Simulation summary

r²SCAN predicts that Pd$_{3}$Zn$_{3}$Al [R$\bar{3}$m] has a ρλ figure of merit along the worst transport axis of 15.8 ×10⁻¹⁶ Ω m².
r²SCAN predicts that SrRh6Bi4 [P-6m2] has an intensity reflection coefficient at 450 nm of 48 %, an intensity reflection coefficient at 550 nm of 54 %, an intensity reflection coefficient at 633 nm of 54 % and an intensity reflection coefficient at 650 nm of 54 %.
r²SCAN+rVV10 predicts that XeNO3F [P21/c] has a N quadrupolar coupling magnitude of 0.879 MHz, a highest ν$_{NQR}$(N) of 0.677 MHz, a principal EFG component V$_{zz}$ at the F site of 24.0 ×10²¹ V/m² and an EFG asymmetry parameter η at the F site of 0.01.
r²SCAN+rVV10 gives In$_{2}$Ta$_{3}$Se$_{6}$ [P$\bar{6}$m2] a g(E$_{F}$) of 0.29 per eV per atom.